ZnNbTi$_2$ (100) surface (No. 139) | r2SCAN | workfunction: 3.9 eV
silver tetrathioarsenate (No. 31) | r2SCAN+rVV10 | net spin moment: 0.0 μB per atom